First-principles data

| Formula | Case | Theory | Energy penalty for distorting the sheet [eV] |
|---|---|---|---|
| single Ga atom on freestanding GaS monolayer with one S vacancy in the top S layer | activated state for permeation through the membrane | r2SCAN+rVV10 | 4.18 |
| one Co atom on substrate-free monolayer 1H-MoTe2 with an isolated O_Te point defect in the top Te sublayer | activated state for permeation through the membrane | r2SCAN+rVV10 | 1.68 |